Computed values

PET-OMat-S (machine-learned potential) predicts that Br1 Cl5 Cs2 Ge1 (No. 107) (-0.8% uniaxial strain along [110]) has a lowest zone-center optical phonon frequency (negative if imaginary) of 36.73 cm⁻¹.

DFT-HSE06 gives Ge9 Si1 (No. 119) (-1.6% uniaxial strain along [110]) a lowest zone-center optical phonon frequency (negative if imaginary) of 67.04 cm⁻¹.